Within transition-state theory on optB88-vdW//r²SCAN+rVV10, the reaction O-H* + Hf(MeCp)2Me(OMe) → O-Hf(MeCp)2Me* + MeOH (Hf(MeCp)2Me(OMe) = methoxo(methyl)bis(methylcyclopentadienyl)hafnium) at a full inhibitor layer of ethanol (bound by EtOH + OH* → C2H5O* + H2O; 5.9 per nm²) on a-HfO2 with a surface OH coverage of 6.7 per nm² (surface cell area 1.19 nm², p = 10 Pa) (remark: not checked against measurements; a surface atom is drawn up, over an unknown barrier; an unconfirmed saddle; one patch of a glass that a learned potential made; the separated products may be too high; with estimated vibrations) is found to have a log10(r_net / s⁻¹) per site at 150 °C, competing reactions neglected of -25.4, a log10(r_net / s⁻¹) per site at 250 °C, competing reactions neglected of -21.3 and a log10(r_net / s⁻¹) per site at 350 °C, competing reactions neglected of -18.5. Within transition-state theory on optB88-vdW//r²SCAN+rVV10, the reaction C8H17S* + H2 → OctSH + H* at a full inhibitor layer of 1-octanethiol (bound by OctSH → C8H17S* + ½ H2; 5.6 per nm²) on TiN (100), bare (surface cell area 1.78 nm², p = 10 Pa) (remark: r2SCAN+rVV10 missed its lab check on layers' densities and losses; a higher saddle may lie on the way) is found to have a log10(r_net / s⁻¹) per site at 150 °C, competing reactions neglected of -21.1, a log10(r_net / s⁻¹) per site at 250 °C, competing reactions neglected of -15.0, a log10(r_net / s⁻¹) per site at 350 °C, competing reactions neglected of -10.8 and a log10(r_net / s⁻¹) per site at 450 °C, competing reactions neglected of -7.9. The reaction Ru(EtCp)2 → Ru(EtCp)* + EtCp* (Ru(EtCp)2 = bis(ethylcyclopentadienyl)ruthenium) on clean (110) surface of copper (surface cell area 1.08 nm², p = 10 Pa) was studied in transition-state theory on optB88-vdW//r²SCAN+rVV10 (remark: r2SCAN+rVV10 missed its lab check on sticking probabilities; crowded by its periodic images; the saddle covers only part of the step; with estimated vibrations), where its log10(r_net / s⁻¹) per site at 150 °C, competing reactions neglected equals -1.1, its log10(r_net / s⁻¹) per site at 250 °C, competing reactions neglected equals -1.0, its log10(r_net / s⁻¹) per site at 350 °C, competing reactions neglected equals -1.0 and its log10(r_net / s⁻¹) per site at 450 °C, competing reactions neglected equals -1.4. Within transition-state theory on rev-vdW-DF2//r²SCAN+rVV10, the reaction [C6H5N]H* + Mo(MeCp)(CO)2(NO) → [C6H5N]Mo(CO)2(NO)* + MeCpH (Mo(MeCp)(CO)2(NO) = dicarbonyl(methylcyclopentadienyl)(nitrosyl)molybdenum) at a full inhibitor layer of aniline (bound by aniline → C6H6N* + ½ H2; 2.6 per nm²) on bare Mo(110) (1.54 nm² cell, gas at 10 Pa) (remark: not checked against measurements; an upper limit; from a constrained structure, not a true saddle; the final products' energy is unknown; the true top may be higher; with estimated vibrations) is found to have a log10(r_net / s⁻¹) per site at 150 °C, competing reactions neglected of -29.1, a log10(r_net / s⁻¹) per site at 250 °C, competing reactions neglected of -24.4 and a log10(r_net / s⁻¹) per site at 350 °C, competing reactions neglected of -21.1.